Calculated properties

compound  symmetry  case  functional  result
Ga2InB3As6  P3m1  -  rev-vdW-DF2  unit-cell parameter a 3.486 Å; cell length c 19.85 Å; volumetric mass density 5.851 g/cm3; mean NN distance 2.295 Å
Cd3SSeTe  #107  -  PET-OMat-S (machine-learned potential)  formation energy -0.39 eV per atom
TiGe2O6  #5  biaxially strained by +2.25% in the (001) plane  DFT (PBE)  cell volume per atom 16.8 A^3/atom
In3NAsSb  #156  under 0.5 GPa  SevenNet-l3i5 (machine-learned potential)  cell volume per atom 26.2 A^3/atom